Relaxed structures from a DFT study of a neutral Te atom on As's site in clean GaAs(111)B-2×2

They can include metastable forms and reference structures, such as a clean host or a free molecule. Learned potentials proposed many of the starting structures, and made any amorphous part.

A slab (As71Ga60H18Te, net moment 1 μB), relaxed in r2SCAN+rVV10 with the first 45 atoms held:
150
Lattice="13.834 0 0 6.917 11.9806 0 0 0 32.5" pbc="T T F"
H 12.394 0.087 6
H 0.795 1.204 6
H 7.562 2.704 6
H 5.477 4.08 6
H 7.712 5.197 6
H 14.479 6.697 6
H 12.394 8.073 6
H 14.628 9.191 6
H 7.562 10.691 6
As 0 0 6.51
As 6.917 3.994 6.51
As 13.834 7.987 6.51
H 6.917 0 7.4
H 3.458 1.997 7.4
H 10.375 1.997 7.4
H 13.834 3.994 7.4
H 3.459 5.99 7.4
H 10.376 5.99 7.4
H 6.917 7.987 7.4
H 10.376 9.984 7.4
H 17.293 9.984 7.4
Ga 0 0 8.97
Ga 6.917 0 8.97
Ga 3.458 1.997 8.97
Ga 10.375 1.997 8.97
Ga 6.917 3.994 8.97
Ga 13.834 3.994 8.97
Ga 3.459 5.99 8.97
Ga 10.376 5.99 8.97
Ga 6.917 7.987 8.97
Ga 13.834 7.987 8.97
Ga 10.376 9.984 8.97
Ga 17.293 9.984 8.97
As 2.306 0 9.785
As 9.223 0 9.785
As 5.764 1.997 9.785
As 12.681 1.997 9.785
As 2.306 3.994 9.785
As 9.223 3.994 9.785
As 5.764 5.99 9.785
As 12.681 5.99 9.785
As 9.223 7.987 9.785
As 16.14 7.987 9.785
As 5.764 9.984 9.785
As 12.681 9.984 9.785
Ga 2.281 0.001 12.241
Ga 9.213 0 12.205
Ga 5.782 2.013 12.229
Ga 12.699 1.983 12.231
Ga 9.199 3.993 12.242
Ga 16.134 3.994 12.205
Ga 5.784 5.975 12.23
Ga 12.697 6.005 12.229
Ga 9.214 7.985 12.204
Ga 16.114 7.988 12.241
Ga 5.779 10.003 12.231
Ga 12.696 9.967 12.231
As 4.616 0.001 13.012
As 11.518 0.004 13.017
As 4.607 3.994 13.017
As 11.532 3.994 13.017
As 4.616 7.987 13.009
As 11.519 7.984 13.017
As 1.158 2.008 13.069
As 8.073 1.987 13.069
As 8.074 5.998 13.071
As 14.989 5.981 13.064
As 8.073 9.973 13.061
As 14.988 9.993 13.069
Ga 11.524 0.009 15.44
Ga 4.619 3.995 15.44
Ga 11.525 7.982 15.44
Ga 4.622 0.003 15.476
Ga 8.065 1.99 15.517
Ga 14.988 2.007 15.518
Ga 11.537 3.995 15.483
Ga 8.068 5.994 15.521
Ga 14.98 5.984 15.51
Ga 4.623 7.986 15.472
Ga 8.067 9.974 15.507
Ga 14.978 9.989 15.519
As 3.481 2.016 16.284
As 10.385 1.991 16.292
As 6.899 3.991 16.304
As 3.472 5.974 16.269
As 10.39 6.001 16.295
As 13.804 7.983 16.294
As 10.392 9.969 16.27
As 17.309 9.999 16.266
As 20.728 11.979 16.275
As 6.91 0 16.362
As 13.83 3.996 16.361
As 6.913 7.986 16.354
Ga 3.501 2.048 18.728
Ga 10.393 1.974 18.737
Ga 6.873 3.996 18.748
Ga 3.486 5.944 18.707
Ga 10.398 6.027 18.741
Ga 13.768 7.98 18.735
Ga 10.409 9.941 18.708
Ga 17.329 10.021 18.702
Ga 20.7 11.972 18.708
Ga 6.91 -0.001 18.832
Ga 13.835 3.997 18.831
Ga 6.917 7.983 18.823
As 2.311 0.003 19.31
As 16.135 7.985 19.31
As 9.218 4.003 19.417
As 12.681 1.978 19.612
As 2.322 3.997 19.637
As 5.749 5.983 19.629
As 9.238 7.996 19.621
As 12.672 9.973 19.648
As 19.595 9.99 19.633
As 16.157 11.973 19.603
As 5.77 2.007 19.67
As 12.67 5.99 19.67
Ga 2.305 0.009 21.675
Ga 16.135 7.995 21.675
Ga 9.172 4.084 21.816
Ga 12.598 1.826 22.074
Ga 2.499 3.999 22.124
Ga 5.69 5.851 22.112
Ga 9.381 7.979 22.107
Ga 12.581 9.819 22.132
Ga 19.509 10.139 22.114
Ga 16.331 11.969 22.07
Ga 5.66 2.152 22.164
Ga 12.6 6.159 22.164
As 1.196 1.929 22.677
As 8.129 2.044 22.693
As 11.46 3.965 22.694
As 15.041 6.073 22.698
As 18.351 7.994 22.675
As 15.026 9.915 22.678
As 8.113 10.069 22.672
As 11.431 11.976 22.702
As 8.059 6.009 22.792
As 11.526 0.004 23.264
As 4.617 4.018 23.297
As 11.502 7.992 23.299
As 1.565 1.244 24.996
As 8.799 2.242 25.047
As 10.961 3.469 25.047
As 15.439 6.766 25.011
As 17.586 8.011 24.995
As 15.434 9.25 24.996
As 8.479 10.741 24.993
As 10.63 11.978 25.014
Te 8.78 4.796 25.581

A slab (As71Ga60H18Te, net moment 1 μB), relaxed in r2SCAN+rVV10 with the first 45 atoms held:
150
Lattice="13.834 0 0 6.917 11.9806 0 0 0 32.5" pbc="T T F"
H 12.394 0.087 6
H 0.795 1.204 6
H 7.562 2.704 6
H 5.477 4.08 6
H 7.712 5.197 6
H 14.479 6.697 6
H 12.394 8.073 6
H 14.628 9.191 6
H 7.562 10.691 6
As 0 0 6.51
As 6.917 3.994 6.51
As 13.834 7.987 6.51
H 6.917 0 7.4
H 3.458 1.997 7.4
H 10.375 1.997 7.4
H 13.834 3.994 7.4
H 3.459 5.99 7.4
H 10.376 5.99 7.4
H 6.917 7.987 7.4
H 10.376 9.984 7.4
H 17.293 9.984 7.4
Ga 0 0 8.97
Ga 6.917 0 8.97
Ga 3.458 1.997 8.97
Ga 10.375 1.997 8.97
Ga 6.917 3.994 8.97
Ga 13.834 3.994 8.97
Ga 3.459 5.99 8.97
Ga 10.376 5.99 8.97
Ga 6.917 7.987 8.97
Ga 13.834 7.987 8.97
Ga 10.376 9.984 8.97
Ga 17.293 9.984 8.97
As 2.306 0 9.785
As 9.223 0 9.785
As 5.764 1.997 9.785
As 12.681 1.997 9.785
As 2.306 3.994 9.785
As 9.223 3.994 9.785
As 5.764 5.99 9.785
As 12.681 5.99 9.785
As 9.223 7.987 9.785
As 16.14 7.987 9.785
As 5.764 9.984 9.785
As 12.681 9.984 9.785
Ga 2.281 0.002 12.241
Ga 9.213 0.001 12.205
Ga 5.783 2.014 12.229
Ga 12.699 1.984 12.231
Ga 9.199 3.993 12.242
Ga 16.136 3.995 12.206
Ga 5.784 5.975 12.23
Ga 12.696 6.005 12.229
Ga 9.214 7.984 12.204
Ga 16.114 7.988 12.241
Ga 5.778 10.005 12.231
Ga 12.695 9.966 12.231
As 4.616 0.001 13.01
As 11.517 0.007 13.019
As 4.609 3.994 13.019
As 11.532 3.994 13.017
As 4.616 7.987 13.008
As 11.517 7.982 13.019
As 1.159 2.009 13.068
As 8.073 1.988 13.069
As 8.075 5.997 13.072
As 14.989 5.981 13.063
As 8.073 9.973 13.06
As 14.987 9.993 13.067
Ga 11.521 0.014 15.444
Ga 4.624 3.995 15.443
Ga 11.522 7.977 15.443
Ga 4.623 0.004 15.473
Ga 8.066 1.991 15.518
Ga 14.989 2.009 15.516
Ga 11.537 3.995 15.483
Ga 8.07 5.991 15.522
Ga 14.979 5.983 15.508
Ga 4.622 7.987 15.47
Ga 8.066 9.976 15.505
Ga 14.976 9.988 15.516
As 13.811 0.001 16.272
As 3.482 2.017 16.282
As 10.382 1.995 16.302
As 6.904 3.99 16.314
As 3.471 5.974 16.265
As 10.389 5.996 16.305
As 6.913 7.985 16.349
As 13.803 7.982 16.292
As 10.392 9.97 16.264
As 17.307 10 16.262
As 6.91 0.001 16.36
As 13.83 3.996 16.36
Ga 13.781 -0.001 18.703
Ga 3.504 2.05 18.726
Ga 3.478 5.945 18.702
Ga 13.765 7.979 18.732
Ga 10.413 9.95 18.701
Ga 17.323 10.026 18.696
Ga 6.915 0 18.829
Ga 10.39 1.98 18.75
Ga 6.878 3.984 18.761
Ga 13.832 3.993 18.829
Ga 10.407 6.017 18.754
Ga 6.913 7.989 18.815
As 2.31 0.008 19.305
As 16.132 7.988 19.305
As 9.215 4.009 19.464
As 12.68 1.979 19.619
As 2.319 3.995 19.633
As 5.747 5.982 19.612
As 9.24 7.999 19.6
As 12.674 9.975 19.643
As 19.593 9.993 19.616
As 16.158 11.973 19.608
As 5.77 2.001 19.675
As 12.675 5.988 19.675
Ga 2.312 0.03 21.669
Ga 16.113 7.998 21.669
Ga 9.244 3.96 21.868
Ga 12.593 1.832 22.087
Ga 2.48 3.991 22.12
Ga 5.572 5.852 22.067
Ga 9.439 8.085 22.058
Ga 12.597 9.832 22.127
Ga 19.501 10.152 22.089
Ga 16.327 11.975 22.078
Ga 5.68 2.151 22.17
Ga 12.59 6.141 22.171
As 4.518 0 22.697
As 1.19 1.929 22.68
As 15.034 6.071 22.694
As 18.329 8.012 22.664
As 15.028 9.919 22.68
As 8.108 10.097 22.66
As 8.124 2.003 22.773
As 11.496 3.951 22.779
Te 8.059 6.013 23.059
As 4.596 4.008 23.293
As 11.52 8.006 23.292
As 18.447 11.974 23.263
As 1.573 1.248 24.998
As 15.434 6.76 25.007
As 17.579 8.008 24.99
As 15.425 9.245 24.997
As 8.485 10.744 24.987
As 10.638 11.978 25.009
As 8.859 2.145 25.146
As 10.999 3.386 25.151
As 8.935 4.476 25.767

A slab (As71Ga60H18Te), relaxed in r2SCAN+rVV10 with the first 45 atoms held:
150
Lattice="13.834 0 0 6.917 11.9806 0 0 0 32.5" pbc="T T F"
H 12.394 0.087 6
H 0.795 1.204 6
H 7.562 2.704 6
H 5.477 4.08 6
H 7.712 5.197 6
H 14.479 6.697 6
H 12.394 8.073 6
H 14.628 9.191 6
H 7.562 10.691 6
As 0 0 6.51
As 6.917 3.994 6.51
As 13.834 7.987 6.51
H 6.917 0 7.4
H 3.458 1.997 7.4
H 10.375 1.997 7.4
H 13.834 3.994 7.4
H 3.459 5.99 7.4
H 10.376 5.99 7.4
H 6.917 7.987 7.4
H 10.376 9.984 7.4
H 17.293 9.984 7.4
Ga 0 0 8.97
Ga 6.917 0 8.97
Ga 3.458 1.997 8.97
Ga 10.375 1.997 8.97
Ga 6.917 3.994 8.97
Ga 13.834 3.994 8.97
Ga 3.459 5.99 8.97
Ga 10.376 5.99 8.97
Ga 6.917 7.987 8.97
Ga 13.834 7.987 8.97
Ga 10.376 9.984 8.97
Ga 17.293 9.984 8.97
As 2.306 0 9.785
As 9.223 0 9.785
As 5.764 1.997 9.785
As 12.681 1.997 9.785
As 2.306 3.994 9.785
As 9.223 3.994 9.785
As 5.764 5.99 9.785
As 12.681 5.99 9.785
As 9.223 7.987 9.785
As 16.14 7.987 9.785
As 5.764 9.984 9.785
As 12.681 9.984 9.785
Ga 2.28 0.001 12.242
Ga 9.214 0.001 12.205
Ga 5.779 2.014 12.23
Ga 12.696 1.982 12.23
Ga 9.197 3.995 12.242
Ga 16.131 3.995 12.205
Ga 5.779 5.976 12.23
Ga 12.695 6.007 12.23
Ga 9.214 7.989 12.205
Ga 16.114 7.988 12.242
Ga 5.779 10.001 12.23
Ga 12.696 9.969 12.23
As 4.615 0.001 13.014
As 11.519 0.001 13.019
As 4.602 3.995 13.02
As 11.531 3.994 13.015
As 4.615 7.988 13.015
As 11.519 7.988 13.019
As 8.07 1.987 13.068
As 14.988 2.008 13.068
As 8.071 6.002 13.068
As 14.987 5.981 13.068
As 8.071 9.975 13.068
As 14.988 9.995 13.068
Ga 11.526 0.002 15.442
Ga 4.609 3.995 15.444
Ga 11.526 7.988 15.442
Ga 4.618 0 15.479
Ga 8.065 1.99 15.516
Ga 14.978 2.007 15.516
Ga 11.532 3.996 15.479
Ga 8.065 6.002 15.516
Ga 14.979 5.985 15.515
Ga 4.618 7.991 15.479
Ga 8.065 9.981 15.515
Ga 14.981 9.992 15.516
As 13.809 0.002 16.294
As 3.47 2.012 16.282
As 10.388 1.984 16.285
As 6.894 3.995 16.293
As 3.47 5.979 16.282
As 10.387 6.007 16.285
As 13.809 7.989 16.294
As 10.389 9.972 16.284
As 17.305 10 16.285
As 6.91 0.001 16.366
As 13.823 3.996 16.366
As 6.91 7.992 16.366
Ga 13.772 0.007 18.734
Ga 3.473 2.03 18.724
Ga 10.4 1.956 18.728
Ga 6.877 3.999 18.732
Ga 3.474 5.967 18.723
Ga 10.4 6.042 18.728
Ga 13.771 7.991 18.734
Ga 10.402 9.943 18.727
Ga 17.319 10.036 18.727
Ga 13.809 3.997 18.834
Ga 6.919 8.006 18.834
Ga 13.836 11.97 18.834
As 9.226 3.999 19.361
As 16.131 8 19.355
As 9.214 11.979 19.356
As 5.754 2.01 19.628
As 2.312 3.999 19.619
As 5.753 5.986 19.63
As 9.235 0.004 19.651
As 12.665 1.988 19.661
As 12.666 6.008 19.66
As 9.236 7.994 19.65
As 12.669 9.974 19.661
As 19.586 10.003 19.659
Ga 9.225 3.996 21.732
Ga 16.13 7.997 21.723
Ga 9.213 11.976 21.725
Ga 12.558 1.85 22.145
Ga 5.777 1.974 22.09
Ga 16.095 3.999 22.083
Ga 5.78 6.028 22.091
Ga 12.555 6.152 22.143
Ga 9.406 8.016 22.137
Ga 12.601 9.81 22.143
Ga 19.517 10.174 22.142
Ga 16.323 11.963 22.137
As 1.156 1.896 22.746
As 18.346 8.039 22.747
As 15.026 9.914 22.741
As 8.107 10.063 22.749
As 11.429 11.941 22.748
As 8.15 2.059 22.757
As 11.437 4 22.753
As 8.152 5.937 22.751
As 14.988 6.1 22.75
As 11.518 0.008 23.317
Te 4.602 4.001 23.327
As 11.518 7.995 23.317
As 3.732 0.014 25.095
As 1.591 1.249 25.097
As 8.498 2.771 25.111
As 10.633 4.003 25.102
As 8.499 5.238 25.108
As 15.423 6.758 25.096
As 17.566 7.992 25.093
As 15.428 9.225 25.088
As 8.509 10.763 25.094

A slab (As71Ga60H18Te, net moment 1 μB), relaxed in r2SCAN+rVV10 with the first 45 atoms held:
150
Lattice="13.834 0 0 6.917 11.9806 0 0 0 32.5" pbc="T T F"
H 12.394 0.087 6
H 0.795 1.204 6
H 7.562 2.704 6
H 5.477 4.08 6
H 7.712 5.197 6
H 14.479 6.697 6
H 12.394 8.073 6
H 14.628 9.191 6
H 7.562 10.691 6
As 0 0 6.51
As 6.917 3.994 6.51
As 13.834 7.987 6.51
H 6.917 0 7.4
H 3.458 1.997 7.4
H 10.375 1.997 7.4
H 13.834 3.994 7.4
H 3.459 5.99 7.4
H 10.376 5.99 7.4
H 6.917 7.987 7.4
H 10.376 9.984 7.4
H 17.293 9.984 7.4
Ga 0 0 8.97
Ga 6.917 0 8.97
Ga 3.458 1.997 8.97
Ga 10.375 1.997 8.97
Ga 6.917 3.994 8.97
Ga 13.834 3.994 8.97
Ga 3.459 5.99 8.97
Ga 10.376 5.99 8.97
Ga 6.917 7.987 8.97
Ga 13.834 7.987 8.97
Ga 10.376 9.984 8.97
Ga 17.293 9.984 8.97
As 2.306 0 9.785
As 9.223 0 9.785
As 5.764 1.997 9.785
As 12.681 1.997 9.785
As 2.306 3.994 9.785
As 9.223 3.994 9.785
As 5.764 5.99 9.785
As 12.681 5.99 9.785
As 9.223 7.987 9.785
As 16.14 7.987 9.785
As 5.764 9.984 9.785
As 12.681 9.984 9.785
Ga 2.281 0 12.242
Ga 9.213 0.001 12.204
Ga 5.782 2.012 12.23
Ga 12.699 1.983 12.23
Ga 9.198 3.994 12.244
Ga 16.13 3.994 12.204
Ga 5.782 5.976 12.23
Ga 12.698 6.005 12.23
Ga 9.213 7.987 12.205
Ga 16.115 7.987 12.242
Ga 5.782 9.998 12.23
Ga 12.699 9.971 12.23
As 4.616 0.001 13.015
As 11.521 0 13.009
As 4.603 3.994 13.009
As 11.532 3.994 13.022
As 4.616 7.986 13.015
As 11.521 7.988 13.009
As 8.073 1.988 13.074
As 14.989 2.007 13.068
As 8.073 5.999 13.074
As 14.989 5.981 13.068
As 8.073 9.973 13.068
As 14.99 9.994 13.068
Ga 4.6 3.994 15.429
Ga 11.534 7.998 15.429
Ga 18.451 11.971 15.429
Ga 4.618 0.002 15.481
Ga 8.059 1.978 15.525
Ga 14.983 2.001 15.516
Ga 11.551 3.994 15.49
Ga 8.059 6.009 15.524
Ga 14.983 5.987 15.516
Ga 4.618 7.986 15.482
Ga 8.068 9.978 15.517
Ga 14.985 9.99 15.516
As 3.472 2.014 16.283
As 10.393 1.975 16.275
As 6.887 3.994 16.285
As 3.472 5.973 16.283
As 10.394 6.012 16.275
As 13.81 7.989 16.292
As 10.393 9.969 16.283
As 17.31 9.999 16.282
As 20.727 11.979 16.292
As 13.836 3.994 16.367
As 6.909 7.993 16.367
As 13.826 11.975 16.367
Ga 10.504 1.783 18.7
Ga 3.471 2.043 18.728
Ga 6.663 3.994 18.707
Ga 3.471 5.946 18.728
Ga 10.504 6.205 18.699
Ga 13.787 8.004 18.734
Ga 10.415 9.956 18.727
Ga 17.332 10.014 18.727
Ga 20.704 11.965 18.734
Ga 6.915 0.002 18.837
Ga 13.829 3.994 18.837
Ga 6.915 7.985 18.837
As 2.306 0.001 19.329
As 16.14 7.988 19.329
Te 9.222 3.994 19.452
As 2.313 3.994 19.65
As 5.726 1.981 19.682
As 12.714 1.972 19.681
As 5.726 6.006 19.683
As 12.714 6.015 19.681
As 9.23 8.028 19.67
As 12.679 9.98 19.66
As 19.596 9.988 19.659
As 16.147 11.941 19.67
Ga 2.306 0 21.698
Ga 16.14 7.989 21.698
Ga 2.492 3.994 22.145
Ga 9.218 3.995 22.076
Ga 9.391 0.03 22.178
Ga 12.572 1.865 22.186
Ga 5.706 2.157 22.187
Ga 5.705 5.831 22.187
Ga 12.572 6.123 22.185
Ga 9.39 7.957 22.178
Ga 12.587 9.823 22.152
Ga 19.505 10.146 22.152
As 4.524 0.002 22.701
As 1.195 1.922 22.697
As 15.029 6.067 22.697
As 18.358 7.986 22.701
As 15.031 9.911 22.697
As 8.115 10.058 22.697
As 8.084 2.019 22.889
As 11.499 3.994 22.882
As 8.083 5.97 22.89
As 4.604 3.993 23.318
As 11.528 7.991 23.317
As 18.445 11.976 23.317
As 1.594 1.242 25.012
As 15.428 6.745 25.012
As 17.574 7.995 25.016
As 15.419 9.229 25.013
As 8.501 10.738 25.014
As 10.656 11.971 25.017
As 10.638 3.99 25.342
As 8.53 2.782 25.355
As 8.537 5.208 25.356

A slab (As71Ga60H18Te), relaxed in r2SCAN+rVV10 with the first 45 atoms held:
150
Lattice="13.834 0 0 6.917 11.9806 0 0 0 32.5" pbc="T T F"
H 12.394 0.087 6
H 0.795 1.204 6
H 7.562 2.704 6
H 5.477 4.08 6
H 7.712 5.197 6
H 14.479 6.697 6
H 12.394 8.073 6
H 14.628 9.191 6
H 7.562 10.691 6
As 0 0 6.51
As 6.917 3.994 6.51
As 13.834 7.987 6.51
H 6.917 0 7.4
H 3.458 1.997 7.4
H 10.375 1.997 7.4
H 13.834 3.994 7.4
H 3.459 5.99 7.4
H 10.376 5.99 7.4
H 6.917 7.987 7.4
H 10.376 9.984 7.4
H 17.293 9.984 7.4
Ga 0 0 8.97
Ga 6.917 0 8.97
Ga 3.458 1.997 8.97
Ga 10.375 1.997 8.97
Ga 6.917 3.994 8.97
Ga 13.834 3.994 8.97
Ga 3.459 5.99 8.97
Ga 10.376 5.99 8.97
Ga 6.917 7.987 8.97
Ga 13.834 7.987 8.97
Ga 10.376 9.984 8.97
Ga 17.293 9.984 8.97
As 2.306 0 9.785
As 9.223 0 9.785
As 5.764 1.997 9.785
As 12.681 1.997 9.785
As 2.306 3.994 9.785
As 9.223 3.994 9.785
As 5.764 5.99 9.785
As 12.681 5.99 9.785
As 9.223 7.987 9.785
As 16.14 7.987 9.785
As 5.764 9.984 9.785
As 12.681 9.984 9.785
Ga 2.283 0.006 12.241
Ga 5.778 2.011 12.229
Ga 12.695 1.982 12.23
Ga 9.199 3.994 12.243
Ga 16.129 3.994 12.205
Ga 5.778 5.976 12.23
Ga 12.69 6.007 12.228
Ga 9.216 7.989 12.205
Ga 16.112 7.99 12.242
Ga 5.777 10.003 12.229
Ga 12.695 9.969 12.23
Ga 16.133 11.978 12.204
As 4.615 0.001 13.018
As 11.518 0.002 13.023
As 4.602 3.994 13.019
As 11.531 3.993 13.019
As 4.614 7.989 13.016
As 11.519 7.988 13.023
As 8.072 1.984 13.061
As 14.986 2.009 13.072
As 8.07 6.002 13.07
As 14.981 5.981 13.061
As 8.072 9.979 13.061
As 14.986 9.995 13.072
Ga 11.526 0.006 15.448
Ga 4.599 3.98 15.442
Ga 11.527 7.991 15.448
Ga 4.62 0 15.484
Ga 8.073 1.974 15.504
Ga 14.975 2.009 15.521
Ga 11.536 3.991 15.485
Ga 8.079 6.002 15.518
Ga 14.96 5.985 15.504
Ga 18.442 8.005 15.48
Ga 8.073 9.996 15.504
Ga 14.974 9.994 15.522
As 13.808 0.004 16.302
As 3.466 2.007 16.293
As 10.387 1.985 16.297
As 6.897 3.987 16.265
As 3.46 5.979 16.254
As 10.394 6.005 16.293
As 6.914 8.001 16.343
As 13.808 7.99 16.307
As 10.389 9.973 16.291
As 17.299 10.006 16.292
As 6.908 0.003 16.38
As 13.824 3.996 16.38
Ga 13.779 0.026 18.744
Ga 10.407 1.944 18.745
Ga 3.478 2.042 18.735
Ga 6.948 3.829 18.681
Ga 17.122 5.944 18.672
Ga 10.402 6.041 18.734
Ga 10.411 9.958 18.737
Ga 17.313 10.041 18.733
Ga 13.756 7.995 18.752
Ga 7.008 8.164 18.787
Ga 13.805 3.994 18.856
Ga 13.833 11.966 18.856
As 2.3 0.006 19.364
As 9.25 3.992 19.397
As 16.111 8.019 19.391
As 9.232 0.003 19.67
As 5.74 1.98 19.691
As 12.666 1.989 19.676
As 16.123 3.974 19.685
Te 5.749 5.983 19.721
As 12.664 6.007 19.675
As 9.266 8.002 19.679
As 12.665 9.976 19.676
As 19.575 10.036 19.685
Ga 2.302 0.007 21.737
Ga 9.199 3.984 21.777
Ga 16.13 7.971 21.77
Ga 9.389 0 22.163
Ga 12.581 1.85 22.164
Ga 5.684 2.145 22.194
Ga 2.453 4.005 22.188
Ga 12.576 6.147 22.167
Ga 9.386 8.005 22.184
Ga 12.588 9.831 22.163
Ga 19.516 10.152 22.189
Ga 5.679 5.854 22.488
As 4.521 0 22.743
As 1.184 1.925 22.741
As 11.438 3.995 22.749
As 15.02 9.913 22.742
As 8.107 2.059 22.784
As 8.136 5.923 22.825
As 15.008 6.064 22.776
As 18.342 8.018 22.82
As 8.11 10.07 22.758
As 11.515 0.011 23.327
As 11.521 7.994 23.327
As 4.56 3.93 23.396
As 3.734 0.018 25.077
As 1.592 1.256 25.079
As 8.542 2.744 25.131
As 10.697 3.948 25.106
As 15.378 6.781 25.118
As 17.502 8.045 25.149
As 15.35 9.25 25.097
As 8.507 10.765 25.092
As 8.581 5.209 25.166

A slab (As71Ga60H18Te, net moment 1 μB), relaxed in r2SCAN+rVV10 with the first 45 atoms held:
150
Lattice="13.834 0 0 6.917 11.9806 0 0 0 32.5" pbc="T T F"
H 12.394 0.087 6
H 0.795 1.204 6
H 7.562 2.704 6
H 5.477 4.08 6
H 7.712 5.197 6
H 14.479 6.697 6
H 12.394 8.073 6
H 14.628 9.191 6
H 7.562 10.691 6
As 0 0 6.51
As 6.917 3.994 6.51
As 13.834 7.987 6.51
H 6.917 0 7.4
H 3.458 1.997 7.4
H 10.375 1.997 7.4
H 13.834 3.994 7.4
H 3.459 5.99 7.4
H 10.376 5.99 7.4
H 6.917 7.987 7.4
H 10.376 9.984 7.4
H 17.293 9.984 7.4
Ga 0 0 8.97
Ga 6.917 0 8.97
Ga 3.458 1.997 8.97
Ga 10.375 1.997 8.97
Ga 6.917 3.994 8.97
Ga 13.834 3.994 8.97
Ga 3.459 5.99 8.97
Ga 10.376 5.99 8.97
Ga 6.917 7.987 8.97
Ga 13.834 7.987 8.97
Ga 10.376 9.984 8.97
Ga 17.293 9.984 8.97
As 2.306 0 9.785
As 9.223 0 9.785
As 5.764 1.997 9.785
As 12.681 1.997 9.785
As 2.306 3.994 9.785
As 9.223 3.994 9.785
As 5.764 5.99 9.785
As 12.681 5.99 9.785
As 9.223 7.987 9.785
As 16.14 7.987 9.785
As 5.764 9.984 9.785
As 12.681 9.984 9.785
Ga 2.284 0.005 12.24
Ga 5.782 2.011 12.229
Ga 12.697 1.983 12.231
Ga 9.2 3.993 12.243
Ga 16.133 3.993 12.205
Ga 5.783 5.975 12.231
Ga 12.691 6.005 12.228
Ga 9.216 7.986 12.205
Ga 16.113 7.989 12.242
Ga 5.778 10.005 12.231
Ga 12.696 9.967 12.232
Ga 16.133 11.978 12.204
As 4.617 0.001 13.015
As 11.518 0.005 13.023
As 4.607 3.993 13.018
As 11.532 3.993 13.021
As 4.616 7.988 13.013
As 11.519 7.984 13.021
As 8.075 1.984 13.063
As 14.99 2.008 13.07
As 8.074 5.999 13.072
As 14.983 5.98 13.056
As 8.074 9.978 13.056
As 14.988 9.994 13.071
Ga 11.524 0.014 15.449
Ga 4.612 3.979 15.441
Ga 11.526 7.983 15.447
Ga 8.076 1.976 15.508
Ga 14.981 2.007 15.52
Ga 11.537 3.989 15.49
Ga 8.085 5.995 15.522
Ga 14.961 5.982 15.498
Ga 18.448 8.002 15.477
Ga 8.075 9.992 15.498
Ga 14.975 9.991 15.521
Ga 11.542 11.979 15.482
As 3.461 5.973 16.239
As 13.81 0.001 16.29
As 3.473 2.008 16.287
As 10.386 1.99 16.313
As 6.905 3.984 16.28
As 10.396 5.999 16.304
As 6.919 7.996 16.332
As 13.807 7.985 16.299
As 10.393 9.969 16.28
As 17.304 10.006 16.279
As 6.912 0.001 16.372
As 13.828 3.994 16.372
Ga 13.781 0.02 18.73
Ga 3.496 2.04 18.729
Ga 6.97 3.828 18.702
Ga 17.143 5.937 18.655
Ga 13.753 7.983 18.743
Ga 10.418 9.946 18.724
Ga 17.324 10.038 18.718
Ga 10.403 1.963 18.767
Ga 13.807 3.992 18.848
Ga 10.4 6.022 18.752
Ga 7.019 8.148 18.777
Ga 13.839 11.967 18.848
As 2.309 0.001 19.326
As 16.116 8.011 19.346
As 9.251 3.995 19.477
As 5.752 1.976 19.695
As 12.676 1.982 19.659
As 2.295 3.97 19.663
Te 5.754 5.981 19.711
As 12.669 5.997 19.679
As 9.274 7.998 19.67
As 12.674 9.974 19.658
As 19.586 10.025 19.666
As 16.158 11.976 19.65
Ga 2.312 0.002 21.695
Ga 16.143 7.968 21.72
Ga 9.181 4.035 21.89
Ga 9.393 0.021 22.142
Ga 12.574 1.863 22.145
Ga 12.586 9.81 22.145
Ga 5.725 2.139 22.207
Ga 2.487 3.998 22.168
Ga 12.566 6.114 22.18
Ga 9.366 7.942 22.184
Ga 19.521 10.152 22.168
Ga 5.755 5.84 22.496
As 1.192 1.919 22.693
As 15.022 6.062 22.724
As 15.031 9.908 22.689
As 8.124 10.06 22.7
As 11.445 11.972 22.704
As 8.127 2.044 22.816
As 11.454 3.974 22.787
As 18.355 7.999 22.759
As 8.145 5.945 23.001
As 11.523 0.006 23.304
As 11.521 7.983 23.311
As 4.579 3.931 23.383
As 1.591 1.25 25.012
As 15.402 6.765 25.04
As 15.368 9.248 25.019
As 8.497 10.747 25.017
As 10.653 11.977 25.019
As 17.534 8.043 25.064
As 8.667 2.552 25.249
As 10.817 3.745 25.223
As 8.741 4.955 25.472
